Calculated properties

Calculations on CdZnS₂ in P-4m2 (+1% biaxial strain in the (110) plane) with GGA-PBE yield an energy relative to the unstrained cell of 0.760 meV/atom and a mean in-plane stress, positive in tension of 0.637 GPa.

Calculations on SiO2 in P6222 (+2% biaxial strain in the (10-10) plane, other dimensions held) with BKS (force field) yield an energy relative to the unstrained cell of 13.08 meV/atom and a mean in-plane stress, positive in tension of 7.360 GPa.

Calculations on Zn₃InAlO₆ in R3m (-1% uniaxial strain along [0001]) with PET-MAD-S 1.6 (machine-learned potential) yield an energy relative to the unstrained cell of 0.734 meV/atom and a uniaxial stress, positive in tension of -2.061 GPa.

With GGA-PBEsol, we obtain for BaSrHfSnO₆ in F-43m (+1.5% uniaxial strain along [110]) an energy relative to the unstrained cell of 2.155 meV/atom and a uniaxial stress, positive in tension of 3.501 GPa.

Calculations on ScInN₂ in R-3m (-2.25% uniaxial strain along [0001], other dimensions held) with DFT-LDA yield an energy relative to the unstrained cell of 7.042 meV/atom and a uniaxial stress, positive in tension of -8.706 GPa.

With GGA-PBEsol, we obtain for In₄PAsSb₂ in R3m (+4.5% shear strain between [1-100] and [0001]) an energy relative to the unstrained cell of 4.005 meV/atom and a shear stress of 0.944 GPa.

With r2SCAN meta-GGA, we obtain for wurtzite SiGe in P6₃mc (-3.6% uniaxial strain along [0001]) an energy relative to the unstrained cell of 18.19 meV/atom and a uniaxial stress, positive in tension of -7.740 GPa.

Calculations on Ba₂ZrTiO₆ in P4mm (-3% biaxial strain in the (110) plane, other dimensions held) with rigid-ion Morse (force field) (remark: doubtful) yield an energy relative to the unstrained cell of 34.52 meV/atom and a mean in-plane stress, positive in tension of -14.66 GPa.

Calculations on NaBiF2Br2 in P4mm (+1% biaxial strain in the (001) plane) with GGA-PBEsol yield an energy relative to the unstrained cell of 0.788 meV/atom and a mean in-plane stress, positive in tension of 0.682 GPa.

With PET-OMat-S+D3(BJ) (machine-learned potential), we obtain for BiSb₃Se₆ in R3m (-3% biaxial strain in the (0001) plane) an energy relative to the unstrained cell of 10.69 meV/atom and a mean in-plane stress, positive in tension of -2.096 GPa.

Calculations on La₅YO₉ in P3m1 (-1.5% biaxial strain in the (11-20) plane) with GGA-PBE yield an energy relative to the unstrained cell of 3.318 meV/atom and a mean in-plane stress, positive in tension of -2.157 GPa.

With DFT-LDA, we obtain for C3Si2 in R3m (-3% biaxial strain in the (11-20) plane) an energy relative to the unstrained cell of 33.28 meV/atom and a mean in-plane stress, positive in tension of -19.70 GPa.

With r2SCAN meta-GGA, we obtain for pyrochlore Y2Ge2O7 in Fd-3m (-1.2% uniaxial strain along [111]) an energy relative to the unstrained cell of 1.636 meV/atom and a uniaxial stress, positive in tension of -3.751 GPa.

Calculations on ScAlO₃ in R3c (-1.2% uniaxial strain along [0001]) with GGA-PBEsol yield an energy relative to the unstrained cell of 1.075 meV/atom and a uniaxial stress, positive in tension of -2.584 GPa.

Calculations on In₂GaP₃ in P3m1 (+1.5% uniaxial strain along [0001], other dimensions held) with GFN1-xTB (tight binding) yield an energy relative to the unstrained cell of 2.207 meV/atom and a uniaxial stress, positive in tension of 1.885 GPa.

Calculations on Al₂NP in R3m (+2.4% biaxial strain in the (0001) plane) with vdW-DF-cx yield an energy relative to the unstrained cell of 11.65 meV/atom and a mean in-plane stress, positive in tension of 4.970 GPa.